Simulation summary

When an O atom (bonded to 1 In and 2 Ga at 1.83 to 2.30 Å) in a-InGaZnO4 at a low density of 5.53 g/cm³ (defect-free, melt-quenched sample 6) is calculated with LAK on r2SCAN geometries (remark: such values missed their lab check; a learned potential made the glass), the quadrupole coupling C_Q of ¹⁷O is -4.30 MHz. We ran r2SCAN + transition-state theory with r2SCAN vibrations on Zr2Si [No. 140] (0.2 at% Si above stoichiometry) (remark: this method missed its lab check on diffusion in compounds; a lower path may exist) and found that its Arrhenius activation energy at 300 °C of the net-transport (not tracer) diffusivity of whole formula units (along c) is 3.95 eV, its log10 of the net-transport (not tracer) diffusivity of whole formula units in cm²/s at 100 °C (along c) is -57.2, its log10 of the net-transport (not tracer) diffusivity of whole formula units in cm²/s at 300 °C (along c) is -38.6, its log10 of the net-transport (not tracer) diffusivity of whole formula units in cm²/s at 400 °C (along c) is -33.4, its prefactor of the net-transport (not tracer) diffusivity of whole formula units (along c) is 0.0002 cm²/s and its activation volume of the net-transport (not tracer) diffusivity of whole formula units (along c) is 0.98 atomic volumes. We ran optB88-vdW on rev-vdW-DF2 geometries on an ordered monolayer of the thiol C2H6S (R-SH → RS* + H*, R = ethyl, H* on a surface anion) on clean monoclinic ZrO2(-111) (remark: not checked against measurements; a small difference, which magnifies errors; at one density or more, protons moved, so the layer isn't quite the equation's product) and found that its reaction energy per added molecule (on going from 2.25 to 4.51 per nm², negative if favourable) is -1.0 eV. When the Zr + Hg system (two neutral atoms in free space) (state: lowest found, energy reference: free atoms) is calculated with scalar-relativistic PBE0 (remark: not checked against measurements), the interaction energy (0.8 Å apart) is 705.8 eV, the interaction energy (0.9 Å apart) is 429.6 eV, the interaction energy (1 Å apart) is 267.9 eV, the interaction energy (1.1 Å apart) is 171.1 eV, the interaction energy (1.2 Å apart) is 111.5 eV and the interaction energy (1.3 Å apart) is 73.85 eV. We ran rev-vdW-DF2 on CH3C(C)CH on the Al/Ni-terminated (110) surface of NiAl (remark: this method missed its lab check) and found that its formation energy (against CH4(g) and H2(g)) is 4.81 eV. When splitting of chemisorbed TaCl2 into adsorbed TaCl and a chlorine adatom on Al-terminated Al3Ta(110) is calculated with RPBE//rev-vdW-DF2, the activation barrier from the adsorbed reactant is 0.65 eV. We ran r2SCAN meta-GGA on Sb on Te's site at the coherent twin boundary on (111) in CdTe [F-43m] (a rotation twin, charge -1) (remark: not checked against measurements) and found that its segregation energy (on the site nearest the fault plane, negative if bound, from the side of the polar fault on which the guest's energy is lower) is 0.014 eV and its segregation energy (on the lowest site near the fault, negative if bound, from the side of the polar fault on which the guest's energy is lower) is 0.008 eV. When (1-ethyl-1,4-cyclohexadiene)(ethylbenzene)ruthenium adsorbed on bare Pt(111) surface (A = 1.07 nm² per cell) is calculated with RPBE//r2SCAN+rVV10 (remark: not checked against measurements; crowded by its periodic images; its electronic state is in doubt; the adsorbed molecule has a nearly broken bond), the molecular adsorption energy (negative if bound) is 0.54 eV. When InCl3 adsorbed on α-cristobalite SiO2(101) with 4.9 single silanols per nm² (coverage 0.61 per nm², intact) is calculated with r2SCAN+rVV10, the net Bader charge on the adsorbate is -0.04 e and the vacuum level shift on adsorption is 0.39 eV. When the reaction Mo(NMe2)4 → C8H23MoN4* + H* (by C-H scission; Mo(NMe2)4 = tetrakis(dimethylamido)molybdenum) at a full inhibitor layer of (dimethylamino)trimethylsilane (bound by SiMe3(NMe2) → SiC5H14N* + ½ H2; 2.0 per nm²) on bare Mo(110) surface (10 Pa gas pressure, 1.54 nm² cell) is calculated with transition-state theory on rev-vdW-DF2//r2SCAN+rVV10 (remark: not checked against measurements; assumes that the H is carried off; with estimated vibrations), the log10 of the net rate per site in s⁻¹, ignoring competing reactions (150 °C) is -14.6, the log10 of the net rate per site in s⁻¹, ignoring competing reactions (250 °C) is -12.8 and the log10 of the net rate per site in s⁻¹, ignoring competing reactions (350 °C) is -11.6. When the decomposition of surface-bound CF2C(O)CC(CF3)O to surface-bound CF3C(O)CC(CF)O and fluorine adatom on Cu(111) is calculated with RPBE//rev-vdW-DF2, the activation barrier from the adsorbed reactant is 0.92 eV. When gaseous GaCl2I (name: dichloroiodogallium) is calculated with r2SCAN-D4//ωB97X-D3(BJ) (remark: this method's mean absolute error is over its lab check's limit), the vertical ionization energy is 10.03 eV. We ran ωB97M-V//ωB97X-D3(BJ) on the gas-phase dissociation ZnCl(acac)⁺ → Zn(acac)⁺ + Cl (acac: acetylacetonato) (remark: not checked against measurements) and found that its dissociation energy at 0 K is 2.65 eV. We ran r2SCAN+rVV10 on HfI4 adsorbed on OH-terminated amorphous Al2O3 (7.2 OH nm⁻²) (A = 1.11 nm² per cell) (remark: includes a surface proton's move; one patch of a glass that a learned potential made; the slab has a lower form) and found that its shortest distance from the molecule's Hf to the surface's O is 2.14 Å, its shortest distance from the molecule's I to the surface's Al is 2.82 Å, its elongation of the molecule's most stretched Hf-I bond on adsorption is 10 % and its net Bader charge of the adsorbed molecule is -0.02 e. When BH2Cl/Ru(0001) is calculated with r2SCAN+rVV10//rev-vdW-DF2 (remark: the same calculation in rev-vdW-DF2 missed its lab check on binding energies), the harmonic free energy of adsorption at 10 Pa (200 °C) is -1.76 eV, the harmonic free energy of adsorption at 10 Pa (300 °C) is -1.50 eV and the harmonic free energy of adsorption at 10 Pa (400 °C) is -1.24 eV. When [Fe(CN)3(H2O)3](aq) + CN⁻(aq) ⇌ [Fe(CN)4(H2O)2]⁻(aq) + H2O (ligand, in any protonation state: cyanide) is calculated with r2SCAN-D4/SMD//B3LYP-D4 with no outer waters (remark: the same calculation in ωB97M-V/SMD missed its lab check; the method's mean absolute error on like measurements is 8.8 log units), the log10 of the binding constant at 25 °C is 15.8. We ran B2GP-PLYP-D3(BJ)//ωB97X-D3(BJ) on the gas-phase dissociative electron attachment e⁻ + MoCl4(OtBu) → MoCl4⁻ + OtBu (remark: not checked against measurements) and found that its thermochemical threshold energy at 0 K is 0.16 eV. We ran HSE06 on r2SCAN geometries on an In atom (bonded to 5 O at 2.09 to 2.23 Å) in In-Ga-Zn oxide (amorphous, 3:2:1 metal atomic ratio) (defect-free, melt-quenched sample 1) (remark: such values missed their lab check, which had only other elements; a learned potential made the glass) and found that its quadrupole coupling C_Q of ¹¹⁵In is 298 MHz. When the vapor-phase ligand metathesis of Pt(CH2CHCH2)2 with AlCl3 giving Pt(CH2CHCH2)Cl and Al(CH2CHCH2)Cl2 is calculated with PW6B95-D3(BJ)//ωB97X-D3(BJ) (remark: not checked against measurements), the reaction enthalpy at 298 K is 109.1 kJ/mol. When an In atom (neighbours O at 2.05, 2.05, 2.06 and 2.16 Å; nearest metal Zn at 3.24 Å; 3.5 Å from the defect) at an O vacancy (charge +2; the missing O was bonded to 2 In, 1 Ga and 1 Zn; nearest metals Zn at 2.0 Å, In at 2.2 Å, Ga at 2.3 Å, In at 2.6 Å and Zn at 3.1 Å) in In-Ga-Zn oxide (amorphous, 4:2:3 metal atomic ratio) is calculated with r2SCAN meta-GGA (remark: such values missed their lab check, which had only other elements; a learned potential made the glass; the sign means little, as η is near 1), the quadrupole coupling C_Q of ¹¹⁵In is -198 MHz and the field-gradient asymmetry η is 0.95. We ran optB86b-vdW on r2SCAN geometries on vacancy-assisted Mn migration in TaC [No. 225] (replacing carbon, with a carbon-site vacancy as its partner) (remark: not checked against measurements) and found that its solute-vacancy binding energy (positive if they attract) is 0.08 eV. When Ga/Ta co-substituted Pca2₁ Hf0.5Zr0.5O2 (Ga on 3.12% of cation sites, Ta on 3.12% of cation sites) (zero stress, single Hf15Zr15GaTaO64 SQS, single domain, axis 1 ∥ long axis, axis 3 ∥ P (fluorite reference)) is calculated with DFT (PBEsol) (remark: not checked against measurements), the piezoelectric constant d33 is -2.2 pm/V, the piezoelectric constant d31 is -3.8 pm/V, the piezoelectric constant d32 is -2.4 pm/V, the piezoelectric constant d15 is -3.6 pm/V, the piezoelectric constant d24 is 9.3 pm/V and the piezoelectric constant d33,f of a clamped film (along c) is -4.07 pm/V. We ran r2SCAN meta-GGA on an O atom (bonded to 3 Ga; 3.01 Å from the defect) at interstitial H (charge -1; as a hydroxyl; nearest metals Ga at 2.5 Å, Ga at 2.6 Å, Ga at 2.6 Å, Ga at 2.7 Å and Ga at 3.0 Å) in Ga2O3 with an amorphous structure (remark: not checked against measurements; a learned potential made the glass; metals trap two of the electrons, and in HSE06 such forms are almost never as stable as charge +1; without the cell's charged background, about 0.2 eV higher per unit of positive charge; with the core hole its sign may differ) and found that its initial-state O 1s binding-energy shift (relative to its element's mean in the defect-free film) is -0.26 eV and its initial-state O 1s binding-energy shift (relative to the same atom without the defect) is -0.34 eV. We ran DLPNO-CCSD(T)/CBS//B3LYP-D4 plus ωB97M-V/SMD solvation on the breaking of the Si-N bond in a cluster model of SiBN, Si(OH)3-NHBH2, on reaction with OH⁻ in the aqueous phase (with 3 extra explicit water molecules and 1 M etchant, via an associative route) (remark: this method missed its lab check; ωB97M-V's Si-N barriers are far below those from measured etch rates) and found that its Gibbs energy barrier at 25 °C (largest rise from the reactants or any minimum reached first) is 68.7 kJ/mol and its log10 of the Eyring rate per bond in s⁻¹ (25 °C, 1 mol/L of etchant) is 0.8.